Within PET-OMat-S+D3(BJ) (machine-learned potential), triclinic AlGa4N3As2 (P1) is found to have a longitudinal speed of sound in a polycrystal of 6.146 km/s, a transverse speed of sound in a polycrystal of 3.560 km/s and an elastic Debye temperature of 477.1 K.
Within DFT (PBEsol), tetragonal ZrVMoGa4 (I-4m2) is found to have a longitudinal speed of sound in a polycrystal of 5.902 km/s, a transverse speed of sound in a polycrystal of 3.374 km/s and an elastic Debye temperature of 448.6 K.
monoclinic Hf4PdPtNi2Si4 (Pm) was studied in HISS, where its longitudinal speed of sound in a polycrystal equals 5.342 km/s, its transverse speed of sound in a polycrystal equals 2.943 km/s and its elastic Debye temperature equals 379.3 K.
Within DFT (PBEsol), monoclinic CoMnS3 (P2_1/m) is found to have a longitudinal speed of sound in a polycrystal of 5.709 km/s, a transverse speed of sound in a polycrystal of 3.336 km/s and an elastic Debye temperature of 453.0 K.
cubic TaPtIn (F-43m) was studied in PET-OMat-S (machine-learned potential), where its longitudinal speed of sound in a polycrystal equals 4.170 km/s, its transverse speed of sound in a polycrystal equals 2.052 km/s and its elastic Debye temperature equals 250.7 K.
Al7P4Sb2As (P1) was studied in PET-MAD-S 1.6 (machine-learned potential), where its longitudinal speed of sound in a polycrystal equals 6.096 km/s, its transverse speed of sound in a polycrystal equals 3.498 km/s and its elastic Debye temperature equals 405.9 K.
Within PET-MAD-S 1.6 (machine-learned potential), CaCuBi (F-43m) is found to have a longitudinal speed of sound in a polycrystal of 3.546 km/s, a transverse speed of sound in a polycrystal of 2.052 km/s and an elastic Debye temperature of 233.3 K.
Within r2SCAN meta-GGA, monoclinic Cr2CuAgSbS6 (C2) is found to have a longitudinal speed of sound in a polycrystal of 4.400 km/s, a transverse speed of sound in a polycrystal of 1.950 km/s and an elastic Debye temperature of 233.6 K.
Sn3Si3N8 (Imm2) was studied in DFT (PBEsol), where its longitudinal speed of sound in a polycrystal equals 7.992 km/s, its transverse speed of sound in a polycrystal equals 4.525 km/s and its elastic Debye temperature equals 679.7 K.
Within DFT (PBEsol), monoclinic Al5P2As3 (C2) is found to have a longitudinal speed of sound in a polycrystal of 6.462 km/s, a transverse speed of sound in a polycrystal of 3.617 km/s and an elastic Debye temperature of 428.8 K.
Ca3LaPt2Si2 (Pm) was studied in DFT (PBEsol), where its longitudinal speed of sound in a polycrystal equals 3.768 km/s, its transverse speed of sound in a polycrystal equals 1.849 km/s and its elastic Debye temperature equals 214.3 K.
orthorhombic NaAg3ZrSe2S2 (Cmm2) was studied in GAM, where its longitudinal speed of sound in a polycrystal equals 2.884 km/s, its transverse speed of sound in a polycrystal equals 1.517 km/s and its elastic Debye temperature equals 164.3 K.
BaSrLa2CoTe2O12 (R3) was studied in DFT (PBEsol), where its longitudinal speed of sound in a polycrystal equals 5.056 km/s, its transverse speed of sound in a polycrystal equals 2.625 km/s and its elastic Debye temperature equals 370.0 K.
monoclinic SnGeSi14C4 (Pm) was studied in PET-OMat-S (machine-learned potential), where its longitudinal speed of sound in a polycrystal equals 7.721 km/s, its transverse speed of sound in a polycrystal equals 4.549 km/s and its elastic Debye temperature equals 583.7 K.
Within DFT (PBEsol), Zr6AlCrO2 (Amm2) is found to have a longitudinal speed of sound in a polycrystal of 6.265 km/s, a transverse speed of sound in a polycrystal of 3.545 km/s and an elastic Debye temperature of 462.0 K.
Within r2SCAN meta-GGA, trigonal AlIn2Si3C3N3 (P31m) is found to have a longitudinal speed of sound in a polycrystal of 8.464 km/s, a transverse speed of sound in a polycrystal of 4.974 km/s and an elastic Debye temperature of 720.6 K.
monoclinic Li3PTe2Se2 (Pc) was studied in DFT (PBEsol), where its longitudinal speed of sound in a polycrystal equals 2.824 km/s, its transverse speed of sound in a polycrystal equals 1.231 km/s and its elastic Debye temperature equals 140.6 K.
Within SOGGA, rhombohedral Na2LiRh3S6 (R-3) is found to have a longitudinal speed of sound in a polycrystal of 5.247 km/s, a transverse speed of sound in a polycrystal of 2.873 km/s and an elastic Debye temperature of 372.8 K.
orthorhombic HfTa2Rh3Zn6 (Cmm2) was studied in DFT (PBEsol), where its longitudinal speed of sound in a polycrystal equals 4.484 km/s, its transverse speed of sound in a polycrystal equals 2.282 km/s and its elastic Debye temperature equals 309.9 K.
Within PET-MAD-S 1.6 (machine-learned potential), orthorhombic GaAlIn4P3Sb3 (Pmm2) is found to have a longitudinal speed of sound in a polycrystal of 4.322 km/s, a transverse speed of sound in a polycrystal of 2.393 km/s and an elastic Debye temperature of 261.5 K.
Within SevenNet-0 (machine-learned potential), monoclinic AlInGa10P8As4 (Cm) is found to have a longitudinal speed of sound in a polycrystal of 4.993 km/s, a transverse speed of sound in a polycrystal of 2.600 km/s and an elastic Debye temperature of 308.5 K.
Ca2RhF8 (C2/m) was studied in DFT (PBEsol), where its longitudinal speed of sound in a polycrystal equals 5.197 km/s, its transverse speed of sound in a polycrystal equals 2.598 km/s and its elastic Debye temperature equals 365.9 K.
Within HISS, monoclinic BeZn2CdSeTe3 (Cm) is found to have a longitudinal speed of sound in a polycrystal of 3.983 km/s, a transverse speed of sound in a polycrystal of 2.159 km/s and an elastic Debye temperature of 239.5 K.
Co2PdAu6 (C2/m) was studied in r2SCAN meta-GGA, where its longitudinal speed of sound in a polycrystal equals 3.505 km/s, its transverse speed of sound in a polycrystal equals 1.418 km/s and its elastic Debye temperature equals 189.1 K.